Calculated properties

[r2SCAN+rVV10] SrLa2Se3 (space group P-3m1): λ at the reflectance dip = 410 nm, R_min at the reflectivity dip = 11 %
[DFT-r2SCAN] NiZn5 (space group Amm2): λ at the reflectance dip = 680 nm, R_min at the reflectivity dip = 55 %